Calculated properties

Crystal, Space group, Case, Theory, Result
tetragonal scandium gallium germanide (Sc2GaGe2), P4/mbm, -, r²SCAN, "electrons per atom (filled shells, Ge 4s) 1.3; band centre from the Fermi level (filled shells, Ge 4s) -9.35 eV; electrons per atom (filled shells, Ge 4p) 3.0; band centre from the Fermi level (filled shells, Ge 4p) -3.63 eV"
trigonal silver nickel iridium fluoride (AgNiIrF6), P-31c, -, r2SCAN+U, mean spins with what they induce (Ni) 2 μB
tetragonal lanthanum platinum telluride (La3PtTe2), I4/mmm, -, r2SCAN+rVV10, resistivity times mean free path along worst axis 64.5 ×10⁻¹⁶ Ω m²; spin polarisation of current -1 %
BaMgIn2Al, I-4m2, -, r²SCAN, width of hyperbolic range 0.00 eV; mean interband ε2 from 800 to 2500 nm 25
hexagonal CaAgBi intermetallic, P-62m, -, r2SCAN+rVV10, absorption of a small sphere in water (400 to 700 nm) 9.0 μm²/μm³; absorption of a small sphere in water (700 to 1350 nm) 2.3 μm²/μm³
cubic La2CuZn intermetallic, Fm-3m, -, r²SCAN, volume 25 Å³ per atom
monoclinic Co3Ni2Ir2 intermetallic, C2/m, 193Ir Mössbauer resonance, r²SCAN, isomer shift against Ir metal (Ir) 0.69 mm/s
orthorhombic calcium niobium oxide (CaNbO3), Imma, -, r²SCAN, formation energy -3.0 eV per atom
Ca8P5Br, I-4, -, r²SCAN, calculated least direct gap 2.03 eV
monoclinic Y4N2Te2S, C2/m, -, r²SCAN, calculated least direct gap with spin-orbit coupling 0.71 eV
PdPt5Zn6, P2/m, -, r²SCAN, field gradient Vzz (Pd) 7.20 ×10²¹ V/m²; field gradient's asymmetry (Pd) 0.08; quadrupole coupling size (Pd) 115 MHz; highest NQR line (Pd) 34.4 MHz
tetragonal Pt2CdZn intermetallic, P4/mmm, -, r²SCAN, states at Fermi level with spin-orbit coupling 0.22 per eV per atom
BaCaO2, Pnma, -, r²SCAN, electron mass (along b) 0.58 m_e; electron mass (along c) 0.86 m_e; electron mass (along a) 0.93 m_e
monoclinic strontium palladium germanide (Sr2Pd6Ge), C2/m, -, r²SCAN, unscreened plasma energy of free electrons 3.50 eV; least unscreened plasma energy over polarisations 3.14 eV; plasmonic quality −ε1/ε2 at 633 nm 0.24; sunlight absorbed by an opaque piece 42 %; daylight through a 10 nm film 32 %; width of hyperbolic range 0.00 eV
tetragonal strontium manganese iridium silicide (SrMnIrSi2), I-4m2, -, r²SCAN, calculated band gap with spin-orbit coupling 0.00 eV
tetragonal ZrPd4Zn2In intermetallic, P4/mmm, -, r²SCAN, mean Bader basin volume (Zr) 13.0 Å³; mean Bader basin volume (Pd) 18.6 Å³; mean Bader basin volume (Zn) 12.9 Å³; mean Bader basin volume (In) 15.2 Å³
trigonal thallium zinc manganese fluoride (Tl3ZnMn2F9), P-3m1, -, r2SCAN+U, energy above hull 0.0 meV/atom; density 7.16 g/cm³; formation energy with spin-orbit coupling -2.469 eV/atom
trigonal phosphorus triiodide, P-31m, -, r2SCAN+rVV10, hole mass (in the ab plane) 0.97 m_e; hole mass (along c) 1.6 m_e
tetragonal Cu5Ag4 intermetallic, I4/mmm, -, r²SCAN, reflectance (450 nm) 68 %; reflectance (550 nm) 76 %; reflectance (633 nm) 84 %; reflectance (650 nm) 86 %
WAl5, R-3c, -, r²SCAN, unscreened plasma energy of free electrons 4.07 eV; lowest plasmon 18.28 eV; sunlight absorbed by an opaque piece 45 %; daylight through a 10 nm film 17 %; width of hyperbolic range 0.00 eV; mean interband ε2 from 800 to 2500 nm 21
Sr4PdTi3O12, P-1, -, r²SCAN, electron mass (across that direction) 0.26 m_e
Na5MnZr2F15, Cmcm, -, r2SCAN+U, electron mass (along c) 7.3 m_e; electron mass (along a) 13 m_e; electron mass (along b) 14 m_e
triclinic Sr2Cu(SeO3)3, P-1, -, r²SCAN, shear modulus 25.4 GPa; Young's modulus 64.8 GPa; Poisson ratio 0.28; density 4.59 g/cm³; hydrostatic bulk modulus 47.6 GPa; universal anisotropy index 0.52
orthorhombic ThNiCd intermetallic, Cmcm, -, r²SCAN, mean Bader basin volume (Th) 23.5 Å³; mean Bader basin volume (Ni) 17.1 Å³; mean Bader basin volume (Cd) 24.7 Å³